Sc2Mg2O in Fd-3m, (331) surface by r2SCAN+rVV10 => surface energy 1.22 J/m²
half-Heusler NiScSb(111) slab, nonmagnetic calculation by r2SCAN (remark: may be polar) => surface energy 1.75 J/m²
NO₂F(001) slab in Cc, no. 9 by r2SCAN+rVV10 => surface energy 0.13 J/m²
Ti₄LaSr₃N₈(001) slab in P4mm, no. 99 by r2SCAN => surface energy 0.79 J/m²
AlV₃Zr₂(112̄2) slab in P6₃/mmc, no. 194 by r2SCAN => surface energy 1.93 J/m²
Te₄S(100) slab in C2, no. 5 by r2SCAN+rVV10 => surface energy 0.24 J/m²
Al₅BO₅(112̄1) slab in P3, no. 143 by r2SCAN => surface energy 1.63 J/m²
Hf₂YSrN₄(001) slab in Imma, no. 74 by r2SCAN => surface energy 1.04 J/m²
CuBe2AlTe4 in I-4, (102) surface by r2SCAN => surface energy 0.43 J/m²
CoFeSi₂(011̄5) slab in R3, no. 146 by r2SCAN => surface energy 2.37 J/m²
alpha-PbO2-type GeO2 in Pbcn, (001) surface by PBEsol => surface energy 1.41 J/m²
ZrCdTl6 in P4/mmm, (112) surface by r2SCAN => surface energy 0.42 J/m²
Cd₃Pd₂La(213̄1) slab in P6/mmm, no. 191 by r2SCAN => surface energy 0.95 J/m²
SnIn₁₂Ag₅(110) slab in I422, no. 97 by r2SCAN => surface energy 0.48 J/m²
Si₃As₄O₁₂(001) slab in P1, no. 1 by r2SCAN+rVV10 => surface energy 0.40 J/m²
Sn₂Zn₂AsP₃(010) slab in C2, no. 5 by r2SCAN => surface energy 0.87 J/m²
RbCs₂O(011̄2) slab in P3̄m1, no. 164 by r2SCAN+rVV10 => surface energy 0.10 J/m²
HoBO₃(101̄4) slab in R3̄c, no. 167 by r2SCAN => surface energy 0.95 J/m²
ordered Cs₂Te₁.₅S₁.₅(011̄) slab in P1, no. 1 by r2SCAN+rVV10 => surface energy 0.27 J/m²
Sn₅P₁₂S₅(102) slab in P2₁, no. 4 by r2SCAN+rVV10 (remark: perhaps lowered by a distortion) => surface energy 0.40 J/m²
Ti₂Cr₂Ni₂O₉(011̄3) slab in P3̄c1, no. 165 by r2SCAN+U (remark: may be polar) => surface energy 1.60 J/m²
PdScHo(102) slab in Pnma, no. 62 by r2SCAN => surface energy 1.28 J/m²
AlCdGe₃Si₃AsS(101̄7) slab in R3m, no. 160 by r2SCAN (remark: may be polar) => surface energy 1.11 J/m²
Ti4Sn5O18 in P321, (10-11) surface by r2SCAN => surface energy 1.27 J/m²
Sb₃O₆B(011) slab in P2₁, no. 4 by r2SCAN+rVV10 => surface energy 0.25 J/m²
YPO₄(010) slab in P2₁/c, no. 14 by r2SCAN => surface energy 0.69 J/m²
SnFe₂Ta₂Te(113) slab in P4̄m2, no. 115, nonmagnetic calculation by r2SCAN+rVV10 => surface energy 2.56 J/m²
Bi₂Sb(031) slab in Imma, no. 74 by r2SCAN+rVV10 => surface energy 0.36 J/m²
BeVF4 in Cmcm, (112) surface by r2SCAN+rVV10 => surface energy 0.81 J/m²
ZrSc₂S₅(100) slab in C2/m, no. 12 by r2SCAN => surface energy 0.24 J/m²
MoTiC₂(101̄) slab in P2₁/c, no. 14 by r2SCAN => surface energy 1.33 J/m²
PdO₂(010) slab in Pnnm, no. 58 by r2SCAN+rVV10 => surface energy 1.88 J/m²